Calculated properties

Crystal & System & Theory & Remark & Result \\
\hline
Mo(110) (clean surface) & N atom (in C4H12N2Ti; bonded to 2 C and Ti, and to Mo of the surface) of the adsorbed product of the step Ti(NMe2)3* → Ti(NMe2)2* + NMe2* (earlier: Ti(NMe2)4 dissociates at its bond to NMe2), coverage = 0.89/nm2 & r2SCAN+rVV10 & the product may have lower forms & shortest bond length N-C 1.46 Å; longest bond length N-C 1.47 Å; bond length N-Ti 2.05 Å; bond length N-Mo (to the surface) 2.25 Å; height above the adsorbate-free surface's top heavy atom 2.4 Å \\
clean (100) surface of germanium with p(2×2) ordering of buckled dimers & N atom (bonded to 2 C and Hf; one of 2 alike) of intact adsorbed Hf(NMe2)4, coverage = 0.78/nm2 & r2SCAN+rVV10 & - & shortest bond length N-C 1.45 Å; longest bond length N-C 1.46 Å; bond length N-Hf 2.03 Å; height above the adsorbate-free surface's top heavy atom 3.3 Å \\
clean ($\bar{1}$11)-oriented monoclinic ZrO$_2$ surface & N atom (bonded to 2 C and Zr; one of 2 alike) of intact adsorbed Zr(NEtMe)4, coverage = 0.75/nm2 & r2SCAN+rVV10 & - & shortest bond length N-C 1.44 Å; longest bond length N-C 1.46 Å; bond length N-Zr 2.10 Å; height above the adsorbate-free surface's top heavy atom 2.6 Å \\
Cu(111) (clean surface) & N atom (in C2H6N; bonded to 2 C, and to 2 Cu of the surface) of the adsorbed product of the step Ta(NMe2)5 → Ta(NMe2)4* + NMe2*, coverage = 1.14/nm2 & r2SCAN+rVV10 & the product may have lower forms & shortest bond length N-C 1.45 Å; longest bond length N-C 1.46 Å; shortest bond length N-Cu (to the surface) 2.03 Å; longest bond length N-Cu (to the surface) 2.05 Å; height above the adsorbate-free surface's top heavy atom 1.8 Å \\
hydroxylated monoclinic HfO$_2$($\bar{1}$11) surface (2.3 terminal OH/nm², 2.3 bridging OH/nm²) & N atom (in C12H29N3Ta; bonded to 2 C and Ta, and to Hf of the surface) of the adsorbed product of the step O-H* + Ta(NtBu)(NEt2)3 → O-Ta(NtBu)(NEt2)2* + HNEt2, coverage = 0.76/nm2 & r2SCAN+rVV10 & the product may have lower forms & shortest bond length N-C 1.48 Å; longest bond length N-C 1.49 Å; bond length N-Ta 2.09 Å; bond length N-Hf (to the surface) 2.66 Å; height above the adsorbate-free surface's top heavy atom 0.8 Å \\
α-cristobalite SiO$_2$(101) at a surface fluorine coverage of 4.9 nm⁻² & N atom (bonded to 2 C and Hf, and to Si of the surface) of intact adsorbed Hf(NEtMe)4, coverage = 0.61/nm2 & r2SCAN+rVV10 & - & shortest bond length N-C 1.48 Å; longest bond length N-C 1.49 Å; bond length N-Hf 2.30 Å; bond length N-Si (to the surface) 1.87 Å; height above the adsorbate-free surface's top heavy atom 0.6 Å \\
clean GaN(10$\bar{1}$0) surface & N atom (bonded to 2 C and Si, and to Ga of the surface) of intact adsorbed SiH3(NiPr2), coverage = 1.01/nm2 & r2SCAN+rVV10 & at best metastable, as a reacted form is lower & shortest bond length N-C 1.52 Å; longest bond length N-C 1.53 Å; bond length N-Si 1.79 Å; bond length N-Ga (to the surface) 2.29 Å; height above the adsorbate-free surface's top heavy atom 2.2 Å \\